Calculated properties

Within r²SCAN, X2-Er2SiO5 (C2/c) (at 300 K) is found to have a phonon frequency below which 50% of the heat is carried of 47 cm^-1 and a phonon frequency below which 90% of the heat is carried of 143 cm^-1.
Sr2Ca2As2O (I4/mmm) (at 300 K) was studied in r2SCAN+rVV10, where its phonon frequency below which 50% of the heat is carried equals 64 cm^-1 and its phonon frequency below which 90% of the heat is carried equals 217 cm^-1.
Within r²SCAN, fergusonite YNbO4 (C2/c) (at 600 K) is found to have a phonon frequency below which 50% of the heat is carried of 88 cm^-1 and a phonon frequency below which 90% of the heat is carried of 389 cm^-1.
Mg₂In₂SeS₄ (P3̄m1) (temperature: 600 K) was studied in r2SCAN+rVV10, where its phonon frequency below which 50% of the heat is carried equals 60 cm^-1 and its phonon frequency below which 90% of the heat is carried equals 105 cm^-1.